DFT results

Task: estimate the MACE-MPA-0 (machine-learned potential) result for Bi2IrAlO6 (P4/mmm).
Answer: volume 11.8 Å³/atom

Task: estimate the HSE06@PBE result for KLiTa2O6 (R32).
Answer: calculated band gap 4.38 eV

Task: estimate the PBE+D3(BJ) result for InGa3Se3S (P3m1, No. 156).
Answer: elastic constant C13 10.26 GPa, elastic constant C33 37.84 GPa and elastic constant C44 9.09 GPa

Task: estimate the PBE+D3 result for In2SeS (P3m1, No. 156).
Answer: calculated band gap 0.49 eV

Q: What does PBE give for TiO2 (P3221, No. 154) ((0001) plane strained biaxially by +1.6%, remaining dimensions unchanged)?
A: The calculated band gap is 3.20 eV.
When unstrained TiO2 (anatase, I41/amd) is measured, the band gap is 3.2 eV.

Q: What does HSE06@PBE give for rock-salt BaSe (Fm-3m) (at 0.5 GPa)?
A: The calculated smallest direct gap is 2.910 eV.
In the lab, BaSe (NaCl structure, Fm-3m) at ambient pressure shows a smallest direct gap of 3.66 eV (2 K, at X).

Q: What does PBE+D3(BJ) give for SbSeI (Pnma, No. 62) (+1% [100] uniaxial strain)?
A: The calculated smallest direct gap is 1.378 eV.

Q: What does PBE+D3(BJ) give for gamma-InSe (R3m, No. 160) (-1% [11-20] uniaxial strain)?
A: The volume is 29.2 Å³/atom.